Zr2SSe3 (P-3m1), P-3m1 order with 12% unlike pairs by HSE06@PBE -> theoretical energy gap 0.9 eV